Computed values

Within PET-OMat-S (machine-learned potential), Cd2HgZnSe4 [Cm] ((001) in-plane biaxial strain of +0.8%) (remark: without LO-TO splitting) is found to have a maximum zone-center phonon frequency (no LO-TO splitting) of 189 cm⁻¹.

Within BEEF-vdW, Ru4NiPt3P4 [P-43m] is found to have a mean atomic volume of 14.5 Å^3/atom.

MnSTe [F-43m] was studied in vdW-DF-C09 (remark: doubtful: it includes the strain energy of another functional's geometry), where its heat of formation equals -0.65 eV per atom.

BaAu2Ni [R-3m] was studied in MS-B86bl, where its mean atomic volume equals 24.2 Å^3/atom.

Within r2SCAN+rVV10+SOC, SrGa3Al [I4mm] is found to have a heat of formation of -0.44 eV per atom.

Within HSE06, Mo2OF8 [C2/m] (remark: doubtful: the cells may be in different spin or electronic states, so their differences needn't come from the stated change) is found to have a calculated energy band gap of 1.69 eV.

AlPSiSe [P3m1] was studied in r2SCAN+D4, where its mean atomic volume equals 22.7 Å^3/atom.

EuMn2Bi2 [P-3m1] was studied in PET-OMat-S (machine-learned potential) (remark: not the ground state), where its mean atomic volume equals 28.6 Å^3/atom.

Ta2RhSi2 [P4/mbm] was studied in optB88-vdW, where its mean atomic volume equals 15.1 Å^3/atom.

MgZr3N [Pmmm] (pressure: 12 GPa) was studied in r2SCAN, where its maximum distance from Zr to its first-shell neighbors equals 2.213 Å and its (V − V_0)/V_0 equals -9.354 %.

VW [Fd-3m] ((111) in-plane biaxial strain of +0.75%) was studied in HSE06 (remark: without LO-TO splitting), where its maximum zone-center phonon frequency (no LO-TO splitting) equals 304 cm⁻¹.

Within DD-r2SCANH, Ag2HfI6 [R-3] (on the lattice of Na2HfI6) is found to have a calculated E_g (direct) of 3.087 eV.